formula  symmetry  theory  surface energy per unit area [J/m^2]
B2 ScRh(110) surface  #221  r²SCAN  1.83